Calculated properties

r²SCAN gives AuLiF6 (R-3) (cell parameters taken from AuAgF6) (remark: doubtful: two programs disagree under PBEsol) a mean nearest-neighbour (NN) spacing of 1.950 Å and an average nearest-neighbor distance at the 6-coordinate Li site of 2.197 Å.
r²SCAN predicts that InGa3N3As (Cm) (under biaxial strain of +3% in the (010) plane, other dimensions fixed) has a mean nearest-neighbour (NN) spacing of 2.072 Å, a shortest As–neighbor distance in the first coordination shell of 2.375 Å and a d_max from As to its first coordination shell of 2.592 Å.